Task: estimate the GGA-PBEsol result for the solute Ag on the (111) surface of Ni (space group Fm-3m) (unreconstructed, with the A step (close-packed, with a square microfacet), on the vicinal (557) surface with terraces 12.0 Å wide, one Ag per 7.3 Å of step, with Ag as an adatom on the terrace, in an fcc hollow).
Answer: magnetic moment of Ag 0.0 μB